Computed values

Q: What does RPBE give for Mg migration by the vacancy mechanism in Nb in Im-3m (path: the lowest for long-range travel, on Nb's site, paired with a vacancy of Nb) (remark: a rival form or path lies close; the same calculation in PBEsol missed its lab check)?
A: The lowest principal value of the saddle's elastic dipole less the ground state's orientation average (positive if it expands the crystal) is -4.0 eV, the middle principal value of the saddle's elastic dipole less the ground state's orientation average (positive if it expands the crystal) is 1.6 eV and the highest principal value of the saddle's elastic dipole less the ground state's orientation average (positive if it expands the crystal) is 2.2 eV.

Q: What does DFT-r2SCAN give for Ni_i migration in HfSiO4 in I4_1/amd (path: the lowest for long-range travel along one line, charge 0) (remark: not checked against measurements)?
A: The lowest principal value of the saddle's elastic dipole less the ground state's orientation average (positive if it expands the crystal) is -1.6 eV, the middle principal value of the saddle's elastic dipole less the ground state's orientation average (positive if it expands the crystal) is -1.1 eV and the highest principal value of the saddle's elastic dipole less the ground state's orientation average (positive if it expands the crystal) is 2.8 eV.

Task: estimate the DFT-r2SCAN result for S_i migration in wurtzite BeO (path: the lowest for long-range travel along one line, charge +2) (remark: a rival form or path lies close; not checked against measurements).
Answer: lowest principal value of the saddle's elastic dipole less the ground state's orientation average (positive if it expands the crystal) -5.3 eV, middle principal value of the saddle's elastic dipole less the ground state's orientation average (positive if it expands the crystal) 3.0 eV and highest principal value of the saddle's elastic dipole less the ground state's orientation average (positive if it expands the crystal) 9.4 eV

Task: estimate the DFT-HSE06 result for V_B-mediated Ca_B diffusion in BN in F-43m (path: the lowest for long-range travel, charge -4) (remark: not checked against measurements).
Answer: lowest principal value of the saddle's elastic dipole less the ground state's orientation average (positive if it expands the crystal) -26.1 eV, middle principal value of the saddle's elastic dipole less the ground state's orientation average (positive if it expands the crystal) 1.2 eV and highest principal value of the saddle's elastic dipole less the ground state's orientation average (positive if it expands the crystal) 26.0 eV

Q: What does DD-r2SCAN give for V_O-mediated S_O diffusion in θ-Al2O3 (path: the lowest for long-range travel along one line, charge 0) (remark: not checked against measurements)?
A: The lowest principal value of the saddle's elastic dipole less the ground state's orientation average (positive if it expands the crystal) is 0.6 eV, the middle principal value of the saddle's elastic dipole less the ground state's orientation average (positive if it expands the crystal) is 6.5 eV and the highest principal value of the saddle's elastic dipole less the ground state's orientation average (positive if it expands the crystal) is 14.8 eV.

Task: estimate the RPBE result for V_Ta-mediated Zr_Ta diffusion in body-centered cubic Ta (path: the lowest for long-range travel) (remark: the same calculation in PBEsol missed its lab check).
Answer: lowest principal value of the saddle's elastic dipole less the ground state's orientation average (positive if it expands the crystal) -0.8 eV, middle principal value of the saddle's elastic dipole less the ground state's orientation average (positive if it expands the crystal) 0.6 eV and highest principal value of the saddle's elastic dipole less the ground state's orientation average (positive if it expands the crystal) 2.6 eV